Calculated properties

With r2SCAN ΔSCF on r2SCAN+rVV10 geometries, we obtain for a surface Al atom (bonded to 5 O; 2.5 Å below the adsorbate-free surface's top heavy atom) beside reacted InMe3 (split into C2H6In (on O) and CH3 (on Al)) on bare a-Al$_2$O$_3$ surface (surface coverage 0.90 nm⁻²) (remark: its lab check passed, but had no case like this; one small patch, and a learned potential made the glass; other products may be lower) a ΔE$_B$(Al 2p3/2) relative to the substrate line of 0.53 eV, an initial-state component of the Al 2p3/2 binding energy shift with respect to the substrate line of 0.41 eV and a ΔBE_final(Al 2p3/2) vs. substrate peak of 0.12 eV. Calculations on a surface Al atom (bonded to 3 N; 2.0 Å below the adsorbate-free surface's top heavy atom) beside intact adsorbed acetylacetone (enol) on AlN (0001) face with adsorbed fluorine (F/top-layer Al atomic ratio = 0.75) (surface coverage 1.00 nm⁻²) with PBEsol ΔSCF on r2SCAN+rVV10 geometries (remark: its lab check passed, but had no case like this; the slab has an unscreened polarization field; the slab's own field lowers the top's lines by roughly 0.55 eV against the substrate's; a bond of the surface opens) yield a ΔE$_B$(Al 2p3/2) relative to the substrate line of 0.67 eV.